Calculated properties

Task: estimate the r2SCAN result for TbCuW2O8 (P-1).
Answer: EFG tensor eigenvalue Vzz for Cu 7.38 ×10²¹ V/m², EFG asymmetry parameter η at the Cu site 0.86, Cu NQCC (absolute value) 39.3 MHz and highest NQR transition frequency for Cu 21.9 MHz

Task: estimate the r2SCAN result for tetragonal Nb₂Cu₂GeSi (#99).
Answer: EFG tensor eigenvalue Vzz for Cu 0.76 ×10²¹ V/m², EFG asymmetry parameter η at the Cu site 0.28, Cu NQCC (absolute value) 4.02 MHz, highest NQR transition frequency for Cu 2.04 MHz, EFG tensor eigenvalue Vzz for Ge 1.57 ×10²¹ V/m² and EFG asymmetry parameter η at the Ge site 0.00